- amorphous Si3N4 with 4.3 NH2 and 4.3 NH per nm², F atom (bonded to Si of the surface) of reacted SiF4 (split into F3Si (on N) and F (on Si)), coverage 0.86 per nm²: r2SCAN+rVV10 (remark: one small patch, and a learned potential made the glass; the surface is metastable, as it has a lower form; other products may be lower) F–Si(surf) bond length 1.62 Å, vertical distance above the highest heavy atom of the adsorbate-free surface -0.7 Å
- amorphous SiO2 surface with 4.1 OH groups per nm², band of the O-H stretch of OH bonded to Si (2 modes per cell) at the reacting site before the step O-H* + Si2Cl6 → O-Si(SiCl3)Cl2* + HCl (SiCl3 = trichlorosilyl), supercell cross-section 1.5 nm²: GGA-PBEsol (remark: one small patch, and a learned potential made the glass) average bond length for the stretching mode 0.970 Å
- La4C2Cl5 (space group #71), structure optimized with r2SCAN, axes chosen so that c > b > a: PBEsol + Boltzmann transport with a constant mean free path (remark: not checked against measurements; without dispersion, so weakly bound layers or chains may lie too far apart) orbital contribution to the transverse MR ratio (3-axis avg., B·λ = 100 T·nm) 1.0 %, orbital contribution to the transverse MR ratio (3-axis avg., B·λ = 1000 T·nm) 53 %, orbital Δρ/ρ (B ∥ I, three-axis average, Bℓ = 100 T nm) 0.50 %, orbital Δρ/ρ (B ∥ I, three-axis average, Bℓ = 1000 T nm) 8.3 %
- rutile tin(IV) oxide (space group #136), point defect Ce_{Sn}, chemical potentials referenced to the elemental phases: r2SCAN with HSE06 band edges (remark: not checked against measurements) midgap formation energy -4.08 eV, most stable charge state with the Fermi level at midgap 0.00 e
- H-covered Si0.5Ge0.5(100)-(2×1) in which both atoms of every dimer carry one H each, reaction Ge-H* + Ge2H6 → Ge-GeH3* + GeH4, simulation cell cross-section 1.22 nm²: HSE06-D3(BJ)//r2SCAN+rVV10 (remark: not checked against measurements; one random arrangement of the alloy) ΔE_rxn (separated reactants → adsorbed products) -0.64 eV, overall energy change of reaction from isolated reactants to isolated products -0.38 eV, reaction energy for desorption of the gaseous product 0.26 eV
- bare Ru(0001), reaction Hf(NMe2)4 → C8H23HfN4* + H* (by C-H scission; Hf(NMe2)4 = tetrakis(dimethylamido)hafnium) at a full inhibitor layer of trimethylamine (bound by NMe3 → C3H8N* + ½ H2; 3.2 per nm²), less one molecule per cell,, 1.57 nm² cell, gas at 10 Pa: transition-state theory on optB88-vdW//r2SCAN+rVV10 (remark: not checked against measurements; assumes that the H is carried off; with estimated vibrations) base-10 logarithm of the per-site net rate in s⁻¹ at 150 °C, assuming no competing reactions -1.7, base-10 logarithm of the per-site net rate in s⁻¹ at 250 °C, assuming no competing reactions -2.7, base-10 logarithm of the per-site net rate in s⁻¹ at 350 °C, assuming no competing reactions -3.3
- amorphous In-Ga-Zn oxide (In:Ga:Zn = 4:1:1), Zn atom (bonded to 5 O; 3.89 Å from the defect) at interstitial H (charge -1; as H on metal; nearest metals Zn at 1.7 Å, Ga at 1.7 Å, Zn at 2.3 Å, Zn at 2.7 Å and Ga at 3.1 Å): r²SCAN (remark: such values missed their lab check; a learned potential made the glass; usually not the lowest form at this charge) ⁶⁷Zn quadrupole coupling constant (C_Q) -21.7 MHz, electric-field-gradient (EFG) asymmetry η 0.22
- zinc-blende ZnS (space group F-43m), vacancy of S next to interstitial H, in its lowest form at each charge: DD-r2SCAN (remark: not checked against measurements) P_min (q = -1, EF at VBM), lowest principal value of the elastic dipole tensor Pij (P > 0 for expansion) -8.5 eV, intermediate principal value of the force dipole tensor (elastic dipole, positive for dilation of the crystal) in the -1 charge state, EF at the valence band top -8.1 eV, P1 in the -1 charge state for EF = Ev (elastic dipole principal values ordered P1 ≥ P2 ≥ P3, positive for dilatation of the crystal) -1.2 eV
- Ti + Cr system (two neutral atoms in free space), collision: head-on, energy: CM frame, electronic state: lowest found: scalar-relativistic Hartree-Fock (remark: not checked against measurements) closest-approach distance at 10 eV 1.493 Å, closest-approach distance at 30 eV 1.176 Å, closest-approach distance at 100 eV 0.900 Å, closest-approach distance at 300 eV 0.694 Å, closest-approach distance at 1000 eV 0.501 Å, closest-approach distance at 3000 eV 0.3346 Å
- amorphous In-Zn oxide (In:Zn = 1:3), H atom (neighbours Zn at 1.80 Å (which has 3 O), Zn at 1.81 Å (4 O); nearest O at 2.33 and 2.49 Å) at an O vacancy holding two H (charge +1; as two H on metals; the missing O was bonded to 1 In and 3 Zn; nearest metals In at 1.9 Å, Zn at 2.1 Å, Zn at 2.2 Å, Zn at 2.4 Å and In at 3.3 Å): HSE06 on r2SCAN geometries (remark: a learned potential made the glass; the structure isn't a minimum in HSE06; this form is never the stable one in HSE06) site-projected s spin magnetisation (PAW sphere) 0.205 electrons
- the reaction SiI2* → SiI* + I* on Ni-terminated δ-Ni2Si(100) (axes b < a < c): rev-vdW-DF2 (remark: this method missed its lab check; the saddle has no imaginary mode on a rigid slab) ETS relative to the gas-phase reactant -3.62 eV
- α-aluminium oxide, point defect P_{i}, charge state +3: HSE nearest-neighbor P–O distance (3 O atoms) 1.59 Å, harmonic phosphorus–oxygen stretch constant for the 3 closest oxygen atoms 25.8 eV/Å², distance between P and its nearest Al neighbour 2.22 Å, bond-stretching force constant k between P and its nearest Al neighbor 16.3 eV/Å²
- amorphous phase of InGaZnO4 (3 K/ps quench), O atom (neighbours Ga at 1.80 Å (which has 4 O), Zn at 1.96 Å (4 O), In at 2.16 Å (5 O)), no defects, quench #1, broadening = 1 eV, energy calibrated to expt. ZnO peak: r2SCAN with a full core hole (remark: such values missed their lab check; a learned potential made the glass) onset energy of the oxygen K-edge NEXAFS spectrum at the 0.25 Mb level 531.81 eV, absorption-weighted mean photon energy ⟨E⟩ at the O K edge from 528 to 548 eV 538.68 eV, O K-edge NEXAFS peak position (1st of 6) 533.2 eV, photon energy of O K-edge absorption peak 2 of 6 535.2 eV, photon energy at the 3rd of 6 O K-edge absorption maxima 537.2 eV, O K-edge NEXAFS peak position (4th of 6) 543.5 eV
- Mg + Ir system (two neutral atoms in free space), classical trajectories on the repulsive branch of the lowest potential curve found, at the stated c.m. energy: scalar-relativistic ωB97M-V (remark: not checked against measurements) momentum-transfer cross section at 100 eV 3.76 Å², momentum-transfer cross section at 300 eV 2.31 Å², momentum-transfer cross section at 1000 eV 1.19 Å², momentum-transfer cross section at 3000 eV 0.600 Å²
- amorphous oxide of Ga and Zn in the atomic ratio 5:1, O atom (bonded to 3 Ga; 3.16 Å from the defect) at interstitial H (charge -1; as H on metal; nearest metals Ga at 1.7 Å, Ga at 2.0 Å, Ga at 2.5 Å, Zn at 2.9 Å and Ga at 3.1 Å): r²SCAN (remark: not checked against measurements; a learned potential made the glass; usually not the lowest form at this charge; without the cell's charged background, about 0.2 eV higher per unit of positive charge; with the core hole its sign may differ) initial-state chemical shift of the O 1s binding energy from its mean in the defect-free film 0.04 eV, O 1s BE shift (initial state only, same atom, defective minus pristine) -0.09 eV
- monoclinic hafnium dioxide, point defect Br_{O}, charge +3, on the O site with 3 Hf at 2.04 to 2.14 Å, atom: Br with 2 O at 2.00 to 2.06 Å and 8 Hf at 2.55 to 3.51 Å, part of the defect: PBEsol ΔSCF on r2SCAN geometries (remark: such values missed their lab check, which had only other elements) Br 3d binding energy minus that of bromine substituting for oxygen in charge state +1 2.00 eV
- carborundum (SiC) (space group #186), 4H polytype, uniaxial strain perpendicular to (0001), fixed lateral lattice parameters: r²SCAN lowest phonon frequency at 12% tensile strain (small-supercell wavevectors, translational modes excluded, negative if imaginary) 5.57 THz
- gas-phase reaction MoCl5 + Si(OH)(NH2)3 → Mo(OSi(NH2)3)Cl4 + HCl, second reactant: a molecular model of a silanol on nitride; surface modeled: silicon nitride: PBE0-D3(BJ)//ωB97X-D3(BJ) (remark: not checked against measurements) enthalpic barrier at 298 K from infinitely separated reactants along the doublet reaction path -20.2 kJ/mol
- Hf-doped SrTiO3 perovskite (1 Hf replacing Ti per 4 f.u.), (001)-oriented film under +1% epitaxial strain, P1 symmetry, pseudocubic axes a ≤ b, monodomain at 0 K and fixed strain: GGA-PBEsol (remark: the same calculation in r2SCAN+rVV10 missed its lab check; for one orientation of the dopants; seems to include a switch that may be irreversible; the cell is polar, so this may be a frozen ferroelectric's response; omits the quantum motion that keeps real SrTiO3 non-polar) out-of-plane differential permittivity averaged over fields from −1 to +1 MV/cm 180, induced OOP polarization at 1 MV/cm (dielectrically stiffer sense) 4.16 μC cm⁻², ESD (1 MV/cm, field normal to film, stiffer sense) 2.01 J/cm³
- Si0.75Ge0.25(001)-(2×1), clean surface, reaction SiH2Cl2(g) → SiHCl2* + H* (dissociative adsorption) at the two atoms of one dimer (bare Si and bare Si), periodic surface cell, 2.41 nm²: transition-state theory on rev-vdW-DF2//r2SCAN+rVV10 (remark: r2SCAN+rVV10 missed its lab check on barriers; one random arrangement of the alloy) log10 of the reaction rate per free site in s⁻¹ from the gas at 1 Torr and 400 °C 1.8, log10 of the reaction rate per free site in s⁻¹ from the gas at 1 Torr and 600 °C 1.7, log10 of the reaction rate per free site in s⁻¹ from the gas at 1 Torr and 800 °C 1.7, log10 of the reaction rate per free site in s⁻¹ from the gas at 1 Torr and 1000 °C 1.8, log10 of the rate constant in s⁻¹ from the adsorbed state at 400 °C 9.5, log10 of the rate constant in s⁻¹ from the adsorbed state at 600 °C 9.9
- La-for-Hf substitution at the (010)-plane 180° ferroelectric domain wall in o-phase (Pca2_1) HfO2, no sign change of the tetragonal X2⁻ mode, polar layers in register, net charge -1, defect at fractional position (0, 0, 0) of the nonpolar parent, wall area 53 Å² per defect, wall migration by the shift-inside path (O stays in its cation tetrahedron): PBEsol on r2SCAN+rVV10 geometries (remark: not checked against measurements) ΔE‡ for motion of the undefected domain wall, same area of wall 0.234 eV
- t-phase Hf0.5Zr0.5O2 (space group P42/nmc) with 6.25 cation% Ce, epitaxially strained to the (001) plane of the polar phase at 0% biaxial strain, in its own lowest-energy orientation, single Hf15Zr15Ce2O64 SQS: r2SCAN+rVV10 mass density 8.177 g/cm^3, effective frequency of the polar lattice vibrations 168 1/cm
- surface reaction CH3C(O)2CHC(CH2)O_ads → CH3C(O)2CHC(CH)O_ads + H_ads on single-crystal Mo(110): harmonic transition-state theory on r2SCAN+rVV10//rev-vdW-DF2 (remark: the same calculation in rev-vdW-DF2 missed its lab check on barriers) decadic logarithm of the forward rate coefficient in s⁻¹ at 200 °C 6.2, decadic logarithm of the forward rate coefficient in s⁻¹ at 300 °C 7.4, decadic logarithm of the forward rate coefficient in s⁻¹ at 400 °C 8.3, log10 of the backward rate constant in site⁻¹ s⁻¹ at 300 °C and unit coverages 4.2
- polar o-ZrO2 with 3.12% of the cations replaced by Ti, mechanically free, single SQS configuration Zr31TiO64, uniform polarization flip, spacer layers turn polar and polar layers turn into spacers: r²SCAN (remark: not checked against measurements; another path to the same state is lower) ferroelectric switching energy barrier 67.7 meV per formula unit
- N + Ba system (two neutral atoms in free space), barium projectile, nitrogen target at rest, energies in the laboratory system, classical scattering by the repulsive branch of the lowest state identified: scalar-relativistic r2SCAN (remark: not checked against measurements) Sn(E = 1080 eV) 556 eV Å², Sn(E = 3241 eV) 995 eV Å², Sn(E = 10804 eV) 1580 eV Å², Sn(E = 32413 eV) 2140 eV Å²
- gaseous RhH(PF3)3⁺, doublet, cation of: hydridotris(trifluorophosphine)rhodium: ωB97X-D3(BJ) q_Hirshfeld(Rh) 0.27 e, q_Hirshfeld(H) -0.04 e, least positive Hirshfeld charge on one trifluorophosphine ligand 0.23 e, most positive Hirshfeld charge on one trifluorophosphine ligand 0.28 e, Hirshfeld Nα − Nβ for the Rh atom 0.95, Hirshfeld Nα − Nβ for the H atom 0.00
- wurtzite GaN (space group P63mc), Zn on Ga's site: r²SCAN Bader charge on Zn for defect charge state q = -1 1.12 e
- HfO2(-111) (monoclinic, fluorinated surface, 18.3 F/nm²), reaction Hf* + 4 F* + 3 CH3OH(g) → Hf vacancy + HfF(OCH3)3(g) + 3 HF(g) at a top Hf atom (originally bonded to already come out onto the surface, 6.3 Å from its site, and has 6 F), on a reconstructed surface, cell area 1.31 nm²: HSE06-D3(BJ)//r2SCAN+rVV10 (remark: r2SCAN+rVV10 missed its lab check on which materials etch; the surface has many rebuilt forms, and lower ones may exist; the surface is metastable, as it has a lower form) overall reaction energy, normalised to the number of atoms removed 3.82 eV
- wurtzite AlN (space group P63mc), P on Al's site, charge -2, P relaxed off the site, no free-carrier scattering, 1e20 defects/cm³: PBEsol (partly with r2SCAN force constants) + T-matrix and Boltzmann transport (remark: the same calculation in r2SCAN missed its lab check on dopants that give free carriers) average defect scattering rate of 2 THz phonons from mass contrast alone 0.0030 ns⁻¹, average defect scattering rate of 3 THz phonons from mass contrast alone 0.016 ns⁻¹, average defect scattering rate of 4 THz phonons from mass contrast alone 0.057 ns⁻¹, average defect scattering rate of 6 THz phonons from mass contrast alone 0.50 ns⁻¹, average defect scattering rate of 8 THz phonons from mass contrast alone 2.2 ns⁻¹, average defect scattering rate of 12 THz phonons from mass contrast alone 2.6 ns⁻¹
- gaseous Hguan⁺, doublet, cation of: N,N'-diisopropyl-N'',N''-dimethylguanidine: ωB97X-D3(BJ) lowest Hirshfeld spin population on one N atom that bears no H 0.02, highest Hirshfeld spin population on one N atom that bears no H 0.73, Hirshfeld spin population on the C atom not bonded to H 0.05, unpaired spin population on the NH group from Hirshfeld analysis 0.02
- InGaZnO4 (space group R3m) doped with 1.4×10²¹ cm⁻³ Ti on 11.1% of the Zn sites, host crystal with unmixed Ga and Zn layers at its undoped r2SCAN lattice constants, regularly spaced neutral dopants, without spin-orbit effects: TASK on r2SCAN geometries (remark: not checked against measurements) Ti character of the CBM 0.5 %, CBM spin splitting (minority − majority) 0.029 eV
- amorphous Ta2O5 with 4.7 OH per nm², reaction O-H* + TiCl4 → O-TiCl3* + HCl (first ligand exchange), 1.27 nm² cell: r2SCAN+rVV10 (remark: one patch of a glass that a learned potential made) zero-point energy correction to the activation energy from the adsorbed state -0.08 eV, zero-point vibrational contribution to the energy of the activated complex, relative to the separated reactants -0.07 eV, zero-point vibrational contribution to ΔE_ads in the pre-reaction state 0.01 eV, ZPE contribution to the overall reaction energy, with reactants and products both at infinite separation -0.12 eV